{"formula": "BeSe", "sg": "P4/nmm", "experimental value": "BeSe (F-43m): band gap 4.0 eV", "xc": "r2SCAN+D3(BJ)", "calculated E_gap [eV]": 3.16}
{"formula": "RbBr2", "sg": "I4/mmm, no. 139", "xc": "GW (G0W0 from r2SCAN)", "calculated E_gap [eV]": 4.78}
{"formula": "LiZrRhSn", "sg": "F-43m, no. 216", "xc": "GW (G0W0 from HSE06)", "calculated E_gap [eV]": 1.79}
{"formula": "Li4Mg2Cd2BiSb3", "sg": "Fmm2, no. 42", "xc": "HSE06 hybrid DFT", "calculated E_gap [eV]": 1.27}
{"formula": "Rb2AuH5", "sg": "I4mm", "case": "+3.6% biaxial strain in the (001) plane", "xc": "QSGW", "calculated E_gap [eV]": 4.45}
{"formula": "RbZnAs", "sg": "P-6m2", "xc": "HSE06 hybrid DFT", "calculated E_gap [eV]": 0.92}
{"formula": "Cr2Pt4NiPd", "sg": "I4/mmm, no. 139", "xc": "PBEsol+DMFT", "calculated E_gap [eV]": 0.00}
{"formula": "Cu2SnTe3", "sg": "Imm2", "case": "-1.6% biaxial strain in the (001) plane", "xc": "HSE12s", "remark": "doubtful", "calculated E_gap [eV]": 0.36}
{"formula": "TaTiMoS6", "sg": "P3m1", "xc": "PBEsol+DMFT", "calculated E_gap [eV]": 0.00}
{"formula": "YNiB2", "sg": "Amm2", "case": "+0.75% uniaxial strain along [100]", "xc": "r2SCAN+rVV10", "calculated E_gap [eV]": 0.00}
{"formula": "ScPdSn", "sg": "P63mc", "xc": "DFT (PBEsol)", "calculated E_gap [eV]": 0.00}
{"formula": "rocksalt NaF", "sg": "Fm-3m, no. 225", "experimental value": "band gap 11.6 eV (NaCl structure)", "xc": "DFT (PBEsol)", "calculated E_gap [eV]": 6.12}